DFT results

Compound, Space group, Method, Result
Y₃Pt₈Ag, "R3m, No. 160", DFT (r2SCAN), E_form -1.01 eV per atom
PaInPb₂, "P4/mmm, No. 123", DFT (r2SCAN), net magnetization 0.00 μB per atom
NiSc₂TiO₆, "R3, No. 146", r2SCAN+U, E(VB) − E(VB−1) in the spin channel of the valence-band maximum 0.00 eV
Pb6As2PI3, C2/m, r2SCAN+rVV10, theoretical energy band gap 0.00 eV
RaMg₂RuH₈, "P4₂/mmc, No. 131", DFT (r2SCAN), 4d-projected electron count per Ru site in the occupied bands 7.8; mean energy of the filled ruthenium 4d states measured from the valence band edge -1.14 eV; 1s-projected electron count per H site in the occupied bands 1.4; mean energy of the filled hydrogen 1s states measured from the valence band edge -2.88 eV
La2PSe, R-3m, r2SCAN+rVV10, E_form -2.13 eV per atom
SrMnGe, "P4/nmm, No. 129", DFT (r2SCAN), avg. spin mag. moment per Mn (own + induced) 4.56 μ_B
Zn₄MnSe₅, "R3m, No. 160", DFT (r2SCAN), mean Bader effective charge Q_B of Zn 0.83 e; mean Bader effective charge Q_B of Mn 1.12 e; mean Bader effective charge Q_B of Se -0.89 e
Ti₂MoZn, "P4/mmm, No. 123", DFT (r2SCAN), EFG V_zz (Ti) 2.75 ×10²¹ V/m²; electric field gradient asymmetry η at the titanium nucleus 0.22; Ti quadrupolar coupling constant C_Q (absolute value) 16.4 MHz; max. NQR freq. (Ti) 3.50 MHz; EFG V_zz (Mo) -8.01 ×10²¹ V/m²; electric field gradient asymmetry η at the molybdenum nucleus 0.00
HgNpSnI₆, "P312, No. 149", r2SCAN+rVV10, electron effective mass in the ab plane 9.5 m_e; electron effective mass along the c axis 22 m_e
Ba₂CeAg₅S₆, "C2/m, No. 12", DFT (r2SCAN), opposite-spin valence band edge below the VBM 0.94 eV; energy separation between the spin-up and spin-down conduction band minima 0.11 eV
SrTa₂O₆, "P4/mmm, No. 123", r2SCAN shifted to the HSE06 gap, refractive index in the long-wavelength limit 2.07; ion-clamped dielectric constant 4.28; real part of the complex refractive index at 589 nm 2.12; optical anisotropy Δn in the long-wavelength limit 0.005; 589 nm birefringence 0.007; Abbe value 26
CaZrIrO₆, "P3̄1c, No. 163", DFT (r2SCAN), E(VB) − E(VB−1) in the spin channel of the valence-band maximum 0.00 eV
Ca₆SeS₅, "C2/m, No. 12", DFT (r2SCAN), effective mass of electrons 0.43 m_e
Sc₃Cu₂Ga₂, "Immm, No. 71", DFT (r2SCAN), width of the energy range where the principal components of Re ε differ in sign 0.00 eV; interband ε_2 averaged over 800–2500 nm 34
Cs₃NpO₄(OH)₂·3H₂O, "C2/c, No. 15", DFT (r2SCAN), net magnetization 0.00 μB per atom